Calculated properties

| crystal | space group | system | functional | remark | result |
|---|---|---|---|---|---|
| C4H2N4S4 | C2/c | - | HSE06+D3 | - | distance from hydrogen to the closest atom in its first coordination shell 1.083 Å; maximum first-shell bond length around hydrogen 1.083 Å |
| C2H4FNS | P-1 | pressurized to 2 GPa | HSE06+D3 | doubtful: two programs disagree under rev-vdW-DF2 | distance from hydrogen to the closest atom in its first coordination shell 1.012 Å |